Formula	Method	Shortest adsorbate-surface Ru-Ru bond length [Å]	Smallest bond length between Ru of the adsorbate and Al of the surface [Å]	Longest Ru-C bond length in the adsorbate [Å]	Longest carbon-carbon bond length in the adsorbate [Å]
RuCp adsorbed on Al/Ru-terminated RuAl(110)	rev-vdW-DF2	2.39	2.70	2.28	1.44